## Ca-In-Pb compound CaIn₂Pb (space group P4/mmm, #123)
DFT (PBEsol) results
cell volume per atom: 26.2 Å³/atom